Computed values

* CrRuFeGe (R3m, No. 160), indium on the germanium site, 1/8 substitution: optPBE-vdW (remark: doubtful) total magnetization of the cell 0.134 μB, maximum local spin moment 2.030 μB
* Sn2PtS4Se2, neutral tin vacancy (next to 3 S and 3 Se) in a sheet, supercell size: 27 atoms, reference: pure elements: GGA-PBEsol energy of formation 3.0 eV
* Fe4Pt2Pd3 (C2/m, No. 12), (100) facet, thickness t = 8.0 Å: r²SCAN work function Φ 4.4 eV
* BeCdSi2As4 (I-4, No. 82), aluminum on the cadmium site, 1/4 substitution: GGA-PBEsol substitutional energy 0.1 eV
* Ca4Pt8Al5GaSi2 (C2), close pair: HSE density of states within about 0.4 eV of the Fermi energy 0.375 states/eV per atom
* RbNaO (P4/nmm), (100) surface, 10.1 Å film: WC (remark: doubtful: it includes the strain energy of another functional's geometry) surface energy σ 0.4 J m-2
* Ba2Ag3In4Ga (P-4m2, No. 115), neutral barium vacancy, periodic cell with 30 atoms: HSE density of states within about 0.4 eV of the Fermi energy 0.460 states/eV per atom
* SrMgGa4 (P-6m2, No. 187), (11-20) facet, thickness t = 6.6 Å: HISS (remark: doubtful: it includes the strain energy of another functional's geometry) surface energy σ 0.7 J m-2
* SrTiF5 (C2/c, No. 15), neutral fluorine self-interstitial, supercell size: 28 atoms, reference: pure elements: SevenNet-l3i5 (machine-learned potential) energy of formation -3.8 eV
* Zr3MoZn2 (Cmmm, No. 65): HSE density of states within about 0.4 eV of the Fermi energy 0.641 states/eV per atom, G_VRH 45.43 GPa, Young's modulus (Voigt–Reuss–Hill average) 120.8 GPa, highest phonon frequency at q = 0 for the cell used in the calculation 215.4 cm⁻¹, Poisson's ratio (Voigt–Reuss–Hill average) 0.330, longitudinal wave velocity of the polycrystalline aggregate 4.900 km s⁻¹
* NiIn2 (Fddd, No. 70), (100) facet, thickness t = 7.9 Å: r²SCAN+rVV10 work function Φ 4.1 eV
* CuAgSb2 (Pm): r²SCAN-L calculated band-gap energy 0.0 eV
* Sc5CSe4 (I4/m, No. 87), neutral scandium vacancy (6-fold site), supercell size: 30 atoms, reference: pure elements: r²SCAN energy of formation 1.9 eV
* ordered Sn0.4Ge0.6 (Cm, No. 8), neutral tin-on-germanium antisite (site 2 of 6), periodic cell with 30 atoms: GGA-PBEsol density of states within about 0.4 eV of the Fermi energy 0.082 states/eV per atom
* Ga8Te3Se5, As substituting for Se (site 1 of 5) in a sheet, 10% As: r²SCAN (remark: doubtful) ionization potential (IP) 5.7 eV
* tetragonal Pt3Al (P4/mbm, No. 127), gallium on the platinum site (site 2 of 3), 1/24 substitution: HSE substitutional energy -1.0 eV